Computed values

## Sb_Si in the film at the a-Ti0.33Si0.67/Si interface (sample 4, site 1, neighbors: 4 Si)
PET-MAD (a learned potential, unrelaxed) results
E_seg relative to the bulk: -0.502 eV

## As for Ge in the film (site 3, with 4 Ti and 2 Si as neighbours) at a contact of amorphous Ti0.33(Si,Ge)0.67 on Si0.5Ge0.5, sample 3
PET-MAD (a learned potential, unrelaxed) results
E_seg relative to the bulk: -0.773 eV

## Se for Si in the film (site 4, with 3 Ti and 3 Si as neighbours) at a contact of amorphous Ti0.50Si0.50 on Si, wide sample 1
PET-MAD (a learned potential, unrelaxed) results
E_seg relative to the bulk: -1.23 eV

## Se_Si on the film side of the a-Ti0.50(Si,Ge)0.50/Si0.5Ge0.5 contact (wide sample 1, site 4, neighbors: 4 Ti + 1 Ge + 1 Si)
PET-MAD (a learned potential, unrelaxed) results
E_seg relative to the bulk: -2.16 eV

## wide model 7 of the a-Ti0.50Si0.50/Si interface with S_Si in plane 4 (site 8, 4 Si in the first shell)
r2SCAN (VASP, relaxed) results
E_seg relative to the bulk: -0.719 eV
change in n-type Schottky barrier height: -0.436 eV
volume expansion caused by the dopant: 1.15 Å^3

## gallium replacing silicon at site 2 (surrounded by 1 Ge and 3 Si) in atomic layer 3 of sample 13 of an amorphous Ti0.50(Si,Ge)0.50 contact on Si0.5Ge0.5
HSE06 with spin–orbit coupling results
E_seg relative to the bulk: -0.608 eV
change in n-type Schottky barrier height: 0.327 eV

## S for Si in plane 2 (site 1, with 3 Ge and 1 Si as neighbours) at a contact of amorphous Ti0.50(Si,Ge)0.50 on Si0.5Ge0.5, sample 11
r2SCAN (our DFT code, unrelaxed) results
E_seg relative to the bulk: -0.558 eV
change in n-type Schottky barrier height: -0.785 eV

## As-doped a-Ti0.50Si0.50/Si contact (sample 15, dopant on Si site 1 in plane 2, with 4 Si neighbors)
HSE06 with spin–orbit coupling results
E_seg relative to the bulk: -0.559 eV
change in n-type Schottky barrier height: -0.340 eV

## Sb for Ge in plane 4 (site 4, with 1 Ge and 3 Si as neighbours) at a contact of amorphous Ti0.50(Si,Ge)0.50 on Si0.5Ge0.5, sample 9
r2SCAN (VASP, relaxed, spin orbit: False) results
E_seg relative to the bulk: -0.347 eV
change in n-type Schottky barrier height: -0.564 eV
volume expansion caused by the dopant: 13.3 Å^3

## a-Ti0.50Si0.50/Si contact sample #9 with Si-site Al in the film (site #5, neighbors 7 × Ti, 1 × Si)
HSE06 with spin–orbit coupling results
E_seg relative to the bulk: -0.744 eV
change in n-type Schottky barrier height: 0.0279 eV

## sample 7 of silicon contacted by amorphous Ti0.50Si0.50 with the Si atom at site 4 of plane 3 (adjacent to 1 Ti and 4 Si) replaced by In
PET-MAD (a learned potential, unrelaxed) results
E_seg relative to the bulk: -0.363 eV

## B-doped a-Ti0.50Si0.50/Si contact (sample 1, dopant on Si site 2 in plane 4, with 4 Si neighbors)
PET-MAD (a learned potential, unrelaxed) results
E_seg relative to the bulk: -0.14 eV

## a-Ti0.33(Si,Ge)0.67/Si0.5Ge0.5 junction (sample 4) with one Ge atom of the amorphous film (site 6, next to 6 Ti and 2 Si) replaced by P
r2SCAN (VASP, relaxed) results
E_seg relative to the bulk: -1.40 eV
change in n-type Schottky barrier height: 0.00817 eV
volume expansion caused by the dopant: -1.53 Å^3

## Sn_Si in the film at the a-Ti0.33Si0.67/Si interface (sample 3, site 1, neighbors: 4 Si)
r2SCAN (VASP, relaxed, force limit: 0.01, spin orbit: False) results
E_seg relative to the bulk: -0.338 eV
change in n-type Schottky barrier height: 0.0318 eV
volume expansion caused by the dopant: 8.28 Å^3

## In_Si point defect in layer 1 of Si0.5Ge0.5/a-Ni0.50(Si,Ge)0.50 interface sample 3 (site 3, coordination environment: 3 Ni, 2 Ge, 1 Si)
PET-MAD (a learned potential, unrelaxed) results
E_seg relative to the bulk: 0.14 eV

## sample 13 of the junction between Si0.5Ge0.5 and amorphous Ti0.50(Si,Ge)0.50 with B in place of Ge (atomic layer 1, site 3, first coordination shell: 3 Ti, 1 Ge, 1 Si)
PET-MAD (a learned potential, unrelaxed) results
E_seg relative to the bulk: 0.581 eV

## Ga-doped a-Ti0.50Si0.50/Si contact (sample 11, dopant on Si site 1 in plane 4, with 4 Si neighbors)
r2SCAN (VASP, relaxed) results
E_seg relative to the bulk: -0.887 eV
change in n-type Schottky barrier height: 0.448 eV
volume expansion caused by the dopant: 0.797 Å^3

## C in a void of the film (site 3, with 1 Ti and 2 Ge as neighbours) at a contact of amorphous Ti0.50(Si,Ge)0.50 on Si0.5Ge0.5, sample 4
HSE06 with spin–orbit coupling results
E_seg relative to the bulk: -1.18 eV
change in n-type Schottky barrier height: -0.0246 eV

## P for Si in the film (site 11, with 8 Ti and 1 Si as neighbours) at a contact of amorphous Ti0.50Si0.50 on Si, sample 14
HSE06 with spin–orbit coupling results
E_seg relative to the bulk: -1.35 eV
change in n-type Schottky barrier height: -0.0231 eV